Simulation summary

- PtAsF, sheet, +1.5% uniaxial strain in its plane, at right angles to a shortest lattice vector: PET-OMat-S (machine-learned potential) (remark: without LO-TO splitting) highest phonon wavenumber at q = 0 (without LO–TO splitting) 314 cm^-1